Computed values

With rev-vdW-DF2, we obtain for substitutional Al on the Ti site 4.2 Å below the Si-terminated C49-TiSi₂(021) surface (axes a < c < b) (remark: the real surface would probably be partly covered by its own adatoms) a height h of Al above the top atoms of the bare surface of -4.09 Å, an off-center displacement of Al of 0.10 Å, an Al–Si nearest-neighbour distance of 2.57 Å, an Al–Ti nearest-neighbour distance of 3.12 Å, a Bader charge on Al of 1.75 e and a max. host atom displacement of 0.07 Å. Calculations on an isolated pair of neutral Li and Bi atoms (lowest electronic state found) with scalar-relativistic r2SCAN yield a HOMO level at 1.5 Å separation of -4.93 eV, a HOMO level at 1.6 Å separation of -4.40 eV, a HOMO level at 1.8 Å separation of -4.09 eV, a HOMO level at 2 Å separation of -3.90 eV, a HOMO level at 2.2 Å separation of -3.98 eV and a HOMO level at 2.4 Å separation of -4.00 eV. Calculations on N_i at the 30° Shockley partial in elemental silicon in Fd3̄m (Burgers vector 1/6⟨112⟩, line along ⟨110⟩, glide plane (111), core structure: glide set, with its core atoms paired along the line, one defect per 15.4 Å of line) with HSE06 on r2SCAN geometries (remark: the same calculation in r2SCAN missed its lab check) yield a dislocation binding energy for a Fermi level 0.16 eV above the valence band maximum, positive if attractive of 1.22 eV and a dislocation binding energy for a Fermi level 1.11 eV above the valence band maximum, positive if attractive of 1.39 eV. With harmonic transition-state theory on r2SCAN+rVV10//rev-vdW-DF2, we obtain for the reaction cyclo[CCHCHCHCHCH]* → CHCHCHCHCHC* on Ru/Si-terminated CsCl-type RuSi(110) (remark: the same calculation in rev-vdW-DF2 missed its lab check on barriers) a log10 k_f(200 °C) in s⁻¹ of -3.9, a log10 k_f(300 °C) in s⁻¹ of -0.9, a log10 k_f(400 °C) in s⁻¹ of 1.1 and a decadic logarithm of the backward rate coefficient in s⁻¹ at 300 °C of 7.4. Calculations on the reaction O-H* + Ru(EtCp)(dmpd) → O-Ru(EtCp)* + Hdmpd (Ru(EtCp)(dmpd) = (2,4-dimethylpentadienyl)(ethylcyclopentadienyl)ruthenium) at a full inhibitor layer of bis(dimethylamino)dimethylsilane (bound by SiMe2(NMe2)2 + H* → SiC4H12N* + C2H7N; 0.7 per nm²) on methylated amorphous SiO₂ with 2.8 Si-CH₃/nm² and 1.4 OH/nm² (model of SiOCH) (surface cell area 1.45 nm², p = 10 Pa) with transition-state theory on optB88-vdW//r2SCAN+rVV10 (remark: not checked against measurements; from a constrained structure, not a true saddle; one patch of a glass that a learned potential made; the slab may have a lower form; the top may be a constrained point on the way into the layer; with estimated vibrations) yield an Arrhenius activation energy referenced to the adsorbed state at 250 °C of 1.70 eV, a base-10 logarithm of the unimolecular rate constant from the adsorbed state in s⁻¹ at 250 °C of -2.7, a log10 k_r (reverse reaction, k_r in s⁻¹) at 250 °C of 4.7 and a log10 of the reactive sticking coefficient at 250 °C of -14.5. With r2SCAN, we obtain for an O atom (bonded to 2 In and 1 Ga; 3.77 Å from the defect) at an O vacancy (charge 0; the missing O was bonded to 2 In and 1 Ga; nearest metals Ga at 1.8 Å, In at 1.8 Å, In at 2.7 Å, Ga at 2.9 Å and Zn at 3.3 Å) in amorphous InGaZnO4 of low density (5.53 g/cm³) (remark: such values missed their lab check; a learned potential made the glass) a ¹⁷O QCC (C_Q) of 3.79 MHz and an electric field gradient asymmetry parameter of 0.11. Calculations on antimony at the tantalum position in LiNbO3-type lithium metatantalate with DD-RSH-CAM yield a zero-phonon line energy E_ZPL for capture of an electron by the defect with charge +1 of 4.99 eV, a relaxation energy for electron capture in charge state +1 of 1.66 eV, a mean phonon energy ħω for electron capture at q = +1 of 57 meV, a lower limit of the Huang-Rhys parameter for electron capture at q = +1 of 29.2, a classical barrier for nonradiative electron capture in the +1 charge state of 1.68 eV and a PL peak position for radiative electron capture by the +1 charge state of 3.34 eV. With transition-state theory with Eckart tunneling on PBE0-D3(BJ)//ωB97X-D3(BJ), we obtain for the gas-phase reaction Hf(CH3)2Cp2 + cyclo[OSiH2OSiH2OSiH2OSiH2] → Hf(OSiH2OSiH2OSiH2OSiH2CH3)(CH3)Cp2 (second reactant: a molecular model of a siloxane ring of four Si; surface modeled: silica) (remark: not checked against measurements) a log10 of the high-pressure-limit rate constant (cm³ molecule⁻¹ s⁻¹) at 100 °C of -28.4, a log10 of the high-pressure-limit rate constant (cm³ molecule⁻¹ s⁻¹) at 200 °C of -26.3, a log10 of the high-pressure-limit rate constant (cm³ molecule⁻¹ s⁻¹) at 300 °C of -24.8 and a log10 of the high-pressure-limit rate constant (cm³ molecule⁻¹ s⁻¹) at 400 °C of -23.8.